## monoclinic CaMnO₂ [No. 12]
GGA-PBE results
average distance from the Ca site to its 6 nearest neighbors: 2.363 angstrom

## baddeleyite titanium(IV) oxide
GGA-PBEsol results
calculated electronic band gap: 2.21 eV
experimental value: TiO2 (TiO2(B)): band gap 3.0 eV (n-type)